Simulation summary

compound & functional & remark & result \\
\hline
a single Pd adatom on Si(100)-(2×1), with one H on each dimer atom & transition-state theory on PBEsol with r2SCAN+rVV10's prefactor & the same calculation in r2SCAN+rVV10 missed its lab check on barriers; the adatom is metastable, as it's lower once it enters or rearranges the surface & Γ$_{hop}$ per path in the easiest direction at 25 °C 2600 s⁻¹; Γ$_{hop}$ per path in the easiest direction at 100 °C 180000 s⁻¹; Γ$_{hop}$ per path in the easiest direction at 250 °C 2.2e+07 s⁻¹; Γ$_{hop}$ per path in the easiest direction at 400 °C 3.2e+08 s⁻¹ \\
isolated Si adatom on Ir(110) & transition-state theory on PBEsol & the same calculation in r2SCAN+rVV10 missed its lab check on barriers & Γ$_{hop}$ per path in the easiest direction at 25 °C 3.2e+06 s⁻¹; Γ$_{hop}$ per path in the easiest direction at 100 °C 4.9e+07 s⁻¹; Γ$_{hop}$ per path in the easiest direction at 250 °C 1.1e+09 s⁻¹; Γ$_{hop}$ per path in the easiest direction at 400 °C 6.1e+09 s⁻¹ \\
W monomer on Cu(111) with a quarter of the first-layer atoms replaced by Zr & transition-state theory on RPBE with r2SCAN+rVV10's prefactor & not checked against measurements; the adatom is metastable, as it's lower once it enters or rearranges the surface; the added element's arrangement is assumed & Γ$_{hop}$ per path in the easiest direction at 25 °C 1.4e+10 s⁻¹; Γ$_{hop}$ per path in the easiest direction at 100 °C 3.4e+10 s⁻¹ \\
a single Mn adatom on Ag(111) under 3% of biaxial compression & transition-state theory on PBEsol with r2SCAN+rVV10's prefactor & not checked against measurements; only a scale, as the barrier is under 3 kT & Γ$_{hop}$ per path in the easiest direction at 25 °C 2.9e+11 s⁻¹; Γ$_{hop}$ per path in the easiest direction at 100 °C 4e+11 s⁻¹; Γ$_{hop}$ per path in the easiest direction at 250 °C 5.9e+11 s⁻¹; Γ$_{hop}$ per path in the easiest direction at 400 °C 7.3e+11 s⁻¹ \\
single Ti adatom on Rh(111) with both in-plane lattice constants reduced by 3% & transition-state theory on PBEsol & not checked against measurements & Γ$_{hop}$ per path in the easiest direction at 25 °C 1.1e+08 s⁻¹; Γ$_{hop}$ per path in the easiest direction at 100 °C 8.3e+08 s⁻¹; Γ$_{hop}$ per path in the easiest direction at 250 °C 8.6e+09 s⁻¹; Γ$_{hop}$ per path in the easiest direction at 400 °C 3.2e+10 s⁻¹ \\